Formula; Symmetry; Functional; Result
Heusler Rh2CuSn; Fm-3m; DFT (r2SCAN); "calculated density 11.05 g/cc; energy relative to the most stable decomposition products -87 meV per atom; cohesive energy (E_coh) 4.85 eV atom⁻¹; DOS at the Fermi level 0.39 per eV per atom"
HgCaCl4; P21/c; r2SCAN+rVV10; "calculated density 3.90 g/cc; cohesive energy (E_coh) 3.15 eV atom⁻¹"
Al(SeH)Se; Pm; r2SCAN+D4; "calculated density 3.47 g/cc; energy relative to the most stable decomposition products 8 meV per atom"
BaNiSb3; Pm-3m; r2SCAN+rVV10; "calculated density 6.83 g/cc; energy relative to the most stable decomposition products 344 meV per atom; cohesive energy (E_coh) 3.41 eV atom⁻¹; DOS at the Fermi level 0.78 per eV per atom"